First-principles data

Compound & Symmetry & Functional & Result \\
\hline
monoclinic Rb5Zr2F13 & C2/m & DFT (r2SCAN) & electron occupation of the 4p subshell per rubidium atom 6.0; occupied Rb 4p band center relative to the valence band maximum -6.79 eV; electron occupation of the 4d subshell per zirconium atom 1.5; occupied Zr 4d band center relative to the valence band maximum -2.38 eV; electron occupation of the 2p subshell per fluorine atom 5.7; occupied F 2p band center relative to the valence band maximum -1.25 eV \\
Tl2Pd2US4 & C2/m & DFT (r2SCAN) & electron occupation of the 6s subshell per thallium atom 1.9; DOS-weighted average of E − EF over occupied Tl 6s states -5.07 eV; electron occupation of the 6p subshell per thallium atom 0.9; electron occupation of the 4d subshell per palladium atom 9.1; DOS-weighted average of E − EF over occupied Pd 4d states -2.65 eV; electron occupation of the 6d subshell per uranium atom 2.6 \\